| Crystal | Symmetry | System | Functional | Remark | Result |
|---|---|---|---|---|---|
| AlAs | F-43m, cubic | under a constant hydrostatic pressure of 8 GPa, in tension along [100], other stresses relaxed, stress and strain counted from the hydrostatic state | r²SCAN | - | true stress at 15% tensile strain 16.4 GPa; true stress at 17.5% tensile strain 19.6 GPa; true stress at 20% tensile strain 22.7 GPa |
| SiH3CH3* → SiH2CH3* + H* on Cl-precovered Ni/Si-terminated NiSi(111) (6.9 Cl/nm²) | - | 1.16 nm² cell | rev-vdW-DF2 | this method missed its lab check on clean surfaces' barriers; the saddle has no imaginary mode on a rigid slab; the surface itself rearranges; any barrier to entering the layer is left out | energy of the activated complex relative to the reactant in the gas phase -0.06 eV |